LC-ωPBE-D3(BJ)/SMD//B3LYP-D4 predicts that the reaction Ge(GeH3)(OH)2-GeH3 + HF2⁻ (Ge-Ge cleavage, aqueous, Ge cluster model) (1 extra explicit H2O, 1 M etchant, associative mechanism) (remark: this method missed its lab check; with so few waters the separated reactants lie too high, so the etchant seems too reactive) has a Gibbs free energy of the product complex relative to the separated reactants at 25 °C of -3.0 kJ/mol.
ωB97M-V/SMD//B3LYP-D4 gives the aqueous cleavage of the W-O bond of WO2(OH)-OWO2OH (a cluster model of WO3) by HF (3 further explicit waters, etchant at 1 mol/L, a path on which the metal first binds the new group) (remark: this method missed its lab check; includes the metal's uptake of water; the metal may hold too few waters; forms with a further bridge, which can be much lower, were left out) a Gibbs free energy of the product complex relative to the separated reactants at 25 °C of -34.1 kJ/mol.
ωB97M-V/SMD//B3LYP-D4 gives the aqueous cleavage of the Sn-O bond of Sn(OH)3-OZn(OH)(H2O)2 (a cluster model of an oxide of In, Ga, Zn or Sn, such as IGZO or ITO) by oxalic acid (3 further explicit waters, etchant at 1 mol/L, a path on which the metal first binds the new group) (remark: this method missed its lab check; includes the metal's uptake of water; the metal may hold too few waters; forms with a further bridge, which can be much lower, were left out) a Gibbs free energy of the product complex relative to the separated reactants at 25 °C of -175.0 kJ/mol.
ωB97M-V/SMD//B3LYP-D4 predicts that the reaction of Si(OSiH3)2F–OSiH3 (model compound for SiO2) with H3PO4 and the H3O⁺ ion that cleaves the Si–O linkage in water (associative reaction path, 1 M etchant as a preformed complex, 3 added explicit waters) (remark: this method missed its lab check) has a Gibbs free energy of the product complex relative to the separated reactants at 25 °C of 44.0 kJ/mol.
LC-ωPBE-D3(BJ)/SMD//B3LYP-D4 predicts that the aqueous cleavage of the Al-O bond of Al(OH)2(H2O)-OSi(OH)3 (a cluster model of a silicate of Al) by HF (3 further explicit waters, etchant at 1 mol/L, a path on which the metal first binds the new group) (remark: this method missed its lab check; includes the metal's uptake of water; the metal may hold too few waters; forms with a further bridge, which can be much lower, were left out) has a Gibbs free energy of the product complex relative to the separated reactants at 25 °C of -31.2 kJ/mol.
r2SCAN-D4/SMD//B3LYP-D4 gives the aqueous etch step in which H3PO4 breaks the Si-O bond of the Zr-silicate cluster Si(OH)3-OZr(OH)3 (3 additional explicit H₂O, etchant at 1 mol L⁻¹, associative reaction path) (remark: this method missed its lab check; includes the metal's uptake of water; the metal may hold too few waters; forms with a further bridge, which can be much lower, were left out) a Gibbs free energy of the product complex relative to the separated reactants at 25 °C of -37.8 kJ/mol.
r2SCAN-D4/SMD//B3LYP-D4 gives the aqueous reaction of HF2⁻ with [Al(OH)3-OSi(OH)3]⁻ (a cluster representing a silicate of Al) that breaks the Al–O bond (3 extra explicit H2O, [etchant] = 1 M, incoming ligand coordinates to the metal first) (remark: this method missed its lab check; continuum solvation is poor at so high a charge; includes the metal's uptake of water; the metal may hold too few waters; forms with a further bridge, which can be much lower, were left out) a Gibbs free energy of the product complex relative to the separated reactants at 25 °C of -26.5 kJ/mol.
ωB97M-V/SMD//B3LYP-D4 predicts that the hydrolysis of the Si-Si bond in Si(OH)3-SiH2F (a cluster model of silicon) in aqueous solution (microsolvated by 3 additional waters, in pure water, associative channel) (remark: this method missed its lab check) has a Gibbs free energy of the product complex relative to the separated reactants at 25 °C of -108.2 kJ/mol.
ωB97M-V/SMD//B3LYP-D4 gives the cleavage of the Si–Si bond in the Si cluster model SiH(SiH3)2-SiH3 by aqueous OH⁻ (4 additional explicit H₂O, etchant at 1 mol L⁻¹, associative reaction path) (remark: this method missed its lab check) a Gibbs free energy of the product complex relative to the separated reactants at 25 °C of -62.1 kJ/mol.
LC-ωPBE-D3(BJ)/SMD//B3LYP-D4 predicts that aqueous H3O⁺-assisted acid hydrolysis of the Si-H bond in the Si model cluster SiH2(SiH3)-H (3 more waters included explicitly, 1 mol dm⁻³ etchant, proceeds directly with no adduct) (remark: this method missed its lab check; a structure keeps a stray imaginary mode; probably too high, as the hydronium must stay beside the bond) has a Gibbs free energy of the product complex relative to the separated reactants at 25 °C of 3.3 kJ/mol.
ωB97M-V/C-PCM//B3LYP-D4 gives the aqueous cleavage of the Si-Si bond of SiH2-SiH2 in the ring SiH2(SiH2)5 (a cluster model of amorphous silicon) by F⁻ (3 further explicit waters, etchant at 1 mol/L, associative path) (remark: this method missed its lab check) a Gibbs free energy of the product complex relative to the separated reactants at 25 °C of -24.2 kJ/mol.
DLPNO-CCSD(T)/CBS//B3LYP-D4 plus ωB97M-V/SMD solvation gives the Si-O bond-breaking step in wet etching of SiO2 (modeled by the SiF3-OSiH3 cluster) by liquid water (no further explicit waters, etchant at 1 mol/L, associative path) (remark: this method missed its lab check) a Gibbs free energy of the product complex relative to the separated reactants at 25 °C of 24.2 kJ/mol.
LC-ωPBE-D3(BJ)/SMD//B3LYP-D4 gives F⁻-mediated splitting of Ge(OH)3-OGe(OH)3 (GeO2 model cluster) at its Ge–O bond under aqueous conditions (4 additional explicit H₂O, etchant at 1 mol L⁻¹, associative reaction path) (remark: this method missed its lab check) a Gibbs free energy of the product complex relative to the separated reactants at 25 °C of 7.4 kJ/mol.